DFT results

r2SCAN gives monoclinic BaSb2B4O12 (C2/c) (temperature: 600 K) an intragranular κ_lat along the a axis (grain size 100 nm) of 1.8 W/(m K), a single-grain lattice thermal conductivity κl (b axis, 100 nm grain) of 1.2 W/(m K) and a lattice thermal conductivity along the c axis within a single 100 nm grain of 1.2 W/(m K). r2SCAN predicts that Ba4Sn3O10 (I4/mmm) (at 600 K) has an intragranular κ_lat along the a axis (grain size 100 nm) of 2.7 W/(m K), a single-grain lattice thermal conductivity κl (b axis, 100 nm grain) of 2.7 W/(m K) and a lattice thermal conductivity along the c axis within a single 100 nm grain of 1.4 W/(m K). r²SCAN+U predicts that monoclinic MnGa4O8 (C2/m) (temperature: 600 K) has an intragranular κ_lat along the a axis (grain size 100 nm) of 3.4 W/(m K), a single-grain lattice thermal conductivity κl (b axis, 100 nm grain) of 9.3 W/(m K) and a lattice thermal conductivity along the c axis within a single 100 nm grain of 4.2 W/(m K). r2SCAN predicts that rhombohedral MgS (R3m) (temperature: 300 K) has an intragranular κ_lat along the a axis (grain size 100 nm) of 18 W/(m K), a single-grain lattice thermal conductivity κl (b axis, 100 nm grain) of 18 W/(m K) and a lattice thermal conductivity along the c axis within a single 100 nm grain of 16 W/(m K). r2SCAN predicts that PbAs2O6 (P-31m) (at 300 K) has an intragranular κ_lat along the a axis (grain size 100 nm) of 8.3 W/(m K), a single-grain lattice thermal conductivity κl (b axis, 100 nm grain) of 8.3 W/(m K) and a lattice thermal conductivity along the c axis within a single 100 nm grain of 2.1 W/(m K). r²SCAN+U predicts that monoclinic ScGa2MoO6 (C2/c) (temperature: 600 K) has an intragranular κ_lat along the a axis (grain size 100 nm) of 4.5 W/(m K), a single-grain lattice thermal conductivity κl (b axis, 100 nm grain) of 5.4 W/(m K) and a lattice thermal conductivity along the c axis within a single 100 nm grain of 7.5 W/(m K). r2SCAN gives BaY2Ge3O10 (P21/m) (at 600 K) an intragranular κ_lat along the a axis (grain size 100 nm) of 1.6 W/(m K), a single-grain lattice thermal conductivity κl (b axis, 100 nm grain) of 1.5 W/(m K) and a lattice thermal conductivity along the c axis within a single 100 nm grain of 1.6 W/(m K). r²SCAN+rVV10 predicts that rhombohedral Zn3In2Se6 (R3) (temperature: 300 K) has an intragranular κ_lat along the a axis (grain size 100 nm) of 2.2 W/(m K), a single-grain lattice thermal conductivity κl (b axis, 100 nm grain) of 2.2 W/(m K) and a lattice thermal conductivity along the c axis within a single 100 nm grain of 2.1 W/(m K). r²SCAN+U predicts that monoclinic Cu2CoSiO5 (C2/m) (temperature: 300 K) has an intragranular κ_lat along the a axis (grain size 100 nm) of 2.5 W/(m K), a single-grain lattice thermal conductivity κl (b axis, 100 nm grain) of 2.1 W/(m K) and a lattice thermal conductivity along the c axis within a single 100 nm grain of 3.6 W/(m K). r²SCAN+rVV10 predicts that monoclinic CaCuVTe3 (P21/m) (temperature: 300 K) has an intragranular κ_lat along the a axis (grain size 100 nm) of 0.66 W/(m K), a single-grain lattice thermal conductivity κl (b axis, 100 nm grain) of 1.5 W/(m K) and a lattice thermal conductivity along the c axis within a single 100 nm grain of 0.59 W/(m K). r2SCAN gives BaTa2O6 (C2/m) (at 600 K) an intragranular κ_lat along the a axis (grain size 100 nm) of 1.6 W/(m K), a single-grain lattice thermal conductivity κl (b axis, 100 nm grain) of 3.0 W/(m K) and a lattice thermal conductivity along the c axis within a single 100 nm grain of 1.3 W/(m K). r²SCAN+U predicts that monoclinic MnTi2O5 (C2/c) (temperature: 300 K) has an intragranular κ_lat along the a axis (grain size 100 nm) of 4.0 W/(m K), a single-grain lattice thermal conductivity κl (b axis, 100 nm grain) of 3.8 W/(m K) and a lattice thermal conductivity along the c axis within a single 100 nm grain of 4.8 W/(m K). r2SCAN gives orthorhombic YScS3 (Pnma) (temperature: 300 K) an intragranular κ_lat along the a axis (grain size 100 nm) of 2.0 W/(m K), a single-grain lattice thermal conductivity κl (b axis, 100 nm grain) of 1.8 W/(m K) and a lattice thermal conductivity along the c axis within a single 100 nm grain of 1.6 W/(m K). r²SCAN+rVV10 predicts that Mg2Al2Te2S3 (P-3m1) (at 300 K) has an intragranular κ_lat along the a axis (grain size 100 nm) of 3.9 W/(m K), a single-grain lattice thermal conductivity κl (b axis, 100 nm grain) of 3.9 W/(m K) and a lattice thermal conductivity along the c axis within a single 100 nm grain of 0.52 W/(m K). r2SCAN predicts that stenonite (Sr2Al(CO3)F5) (temperature: 300 K) has an intragranular κ_lat along the a axis (grain size 100 nm) of 1.4 W/(m K), a single-grain lattice thermal conductivity κl (b axis, 100 nm grain) of 1.2 W/(m K) and a lattice thermal conductivity along the c axis within a single 100 nm grain of 1.6 W/(m K). r2SCAN gives monoclinic RhAs2 (P21/c) (temperature: 600 K) an intragranular κ_lat along the a axis (grain size 100 nm) of 8.0 W/(m K), a single-grain lattice thermal conductivity κl (b axis, 100 nm grain) of 9.4 W/(m K) and a lattice thermal conductivity along the c axis within a single 100 nm grain of 8.7 W/(m K). r²SCAN+U gives CuMnO3 (P-1) (at 600 K) an intragranular κ_lat along the a axis (grain size 100 nm) of 5.4 W/(m K), a single-grain lattice thermal conductivity κl (b axis, 100 nm grain) of 5.3 W/(m K) and a lattice thermal conductivity along the c axis within a single 100 nm grain of 4.9 W/(m K). r²SCAN+rVV10 gives orthorhombic K3SbS4 (temperature: 300 K) an intragranular κ_lat along the a axis (grain size 100 nm) of 0.38 W/(m K), a single-grain lattice thermal conductivity κl (b axis, 100 nm grain) of 0.42 W/(m K) and a lattice thermal conductivity along the c axis within a single 100 nm grain of 0.46 W/(m K). r²SCAN+U predicts that tetragonal BaYCuFeO5 (P4mm) (temperature: 300 K) has an intragranular κ_lat along the a axis (grain size 100 nm) of 4.6 W/(m K), a single-grain lattice thermal conductivity κl (b axis, 100 nm grain) of 4.6 W/(m K) and a lattice thermal conductivity along the c axis within a single 100 nm grain of 1.5 W/(m K). r2SCAN predicts that tetragonal GeSi2As4 (I-42m) (temperature: 300 K) has an intragranular κ_lat along the a axis (grain size 100 nm) of 8.2 W/(m K), a single-grain lattice thermal conductivity κl (b axis, 100 nm grain) of 8.2 W/(m K) and a lattice thermal conductivity along the c axis within a single 100 nm grain of 6.5 W/(m K). r2SCAN predicts that hexagonal Ba2RhTaO6 (P63/mmc) (temperature: 300 K) has an intragranular κ_lat along the a axis (grain size 100 nm) of 3.6 W/(m K), a single-grain lattice thermal conductivity κl (b axis, 100 nm grain) of 3.6 W/(m K) and a lattice thermal conductivity along the c axis within a single 100 nm grain of 3.1 W/(m K). r2SCAN gives Li2CdSiO4 (Pmn21) (at 600 K) an intragranular κ_lat along the a axis (grain size 100 nm) of 3.2 W/(m K), a single-grain lattice thermal conductivity κl (b axis, 100 nm grain) of 1.7 W/(m K) and a lattice thermal conductivity along the c axis within a single 100 nm grain of 2.4 W/(m K). r2SCAN gives tetragonal Al2CO (P-4m2) (temperature: 600 K) an intragranular κ_lat along the a axis (grain size 100 nm) of 19 W/(m K), a single-grain lattice thermal conductivity κl (b axis, 100 nm grain) of 19 W/(m K) and a lattice thermal conductivity along the c axis within a single 100 nm grain of 13 W/(m K). r²SCAN+U gives trigonal LaCrTeO6 (P-31c) (temperature: 300 K) an intragranular κ_lat along the a axis (grain size 100 nm) of 6.2 W/(m K), a single-grain lattice thermal conductivity κl (b axis, 100 nm grain) of 6.2 W/(m K) and a lattice thermal conductivity along the c axis within a single 100 nm grain of 4.4 W/(m K). r²SCAN+rVV10 predicts that orthorhombic BaGdCuSe3 (Cmcm) (temperature: 300 K) has an intragranular κ_lat along the a axis (grain size 100 nm) of 2.4 W/(m K), a single-grain lattice thermal conductivity κl (b axis, 100 nm grain) of 0.95 W/(m K) and a lattice thermal conductivity along the c axis within a single 100 nm grain of 1.3 W/(m K). r²SCAN+rVV10 predicts that Ba3Al2As4 (Pnma) (at 300 K) has an intragranular κ_lat along the a axis (grain size 100 nm) of 0.76 W/(m K), a single-grain lattice thermal conductivity κl (b axis, 100 nm grain) of 0.97 W/(m K) and a lattice thermal conductivity along the c axis within a single 100 nm grain of 0.81 W/(m K). r²SCAN+rVV10 gives monoclinic Cs2Cr2USe6 (C2/m) (temperature: 300 K) an intragranular κ_lat along the a axis (grain size 100 nm) of 1.3 W/(m K), a single-grain lattice thermal conductivity κl (b axis, 100 nm grain) of 1.2 W/(m K) and a lattice thermal conductivity along the c axis within a single 100 nm grain of 0.65 W/(m K). r2SCAN gives alpha-Y2Si2O7 (P-1) (temperature: 600 K) an intragranular κ_lat along the a axis (grain size 100 nm) of 1.5 W/(m K), a single-grain lattice thermal conductivity κl (b axis, 100 nm grain) of 1.5 W/(m K) and a lattice thermal conductivity along the c axis within a single 100 nm grain of 1.4 W/(m K). r²SCAN+U predicts that trigonal ZnMnTeO6 (P-31c) (temperature: 600 K) has an intragranular κ_lat along the a axis (grain size 100 nm) of 3.7 W/(m K), a single-grain lattice thermal conductivity κl (b axis, 100 nm grain) of 3.7 W/(m K) and a lattice thermal conductivity along the c axis within a single 100 nm grain of 2.2 W/(m K). r2SCAN gives tetragonal La2NTeF (I-4m2) (temperature: 300 K) an intragranular κ_lat along the a axis (grain size 100 nm) of 4.0 W/(m K), a single-grain lattice thermal conductivity κl (b axis, 100 nm grain) of 4.0 W/(m K) and a lattice thermal conductivity along the c axis within a single 100 nm grain of 1.3 W/(m K). r2SCAN predicts that LaOS (Cmce) (at 300 K) has an intragranular κ_lat along the a axis (grain size 100 nm) of 2.0 W/(m K), a single-grain lattice thermal conductivity κl (b axis, 100 nm grain) of 5.0 W/(m K) and a lattice thermal conductivity along the c axis within a single 100 nm grain of 4.8 W/(m K). r2SCAN gives Cs2K2TeO5 (P42/mnm) (at 300 K) an intragranular κ_lat along the a axis (grain size 100 nm) of 0.62 W/(m K), a single-grain lattice thermal conductivity κl (b axis, 100 nm grain) of 0.62 W/(m K) and a lattice thermal conductivity along the c axis within a single 100 nm grain of 0.88 W/(m K).